DFT results

DD-PBE0 on HSE06 geometries predicts that Ti at a substitutional site (TiC) in diamond (carbon) (charge +1, spin 1/2, about C1 symmetry, nucleus: C with 4 C at 1.52 to 1.55 Å, 3.91 Å from the atom with the most spin) has a ¹³C isotropic hyperfine parameter a$_{iso}$ of 3.89 MHz, a dipolar part of the ¹³C hyperfine interaction, (A∥ − A$_{iso}$)/2 of 2.77 MHz and a N↑ − N↓ in the atom's Voronoi cell of 0.017 electrons.
r2SCAN meta-GGA gives a F–N defect pair ($\mathrm{F_{i}}$–$\mathrm{N_{O}}$) in α-quartz silica (P3$_2$21, No. 154) (net spin 1 μB at charge +1 and 0 μB at charge 0) (remark: from an extrapolated curve; such values missed their lab check) a lattice relaxation energy in charge state +1, starting from the relaxed structure of charge state 0 of 1.16 eV and a S (q = +1, from the q = 0 geometry) of 21.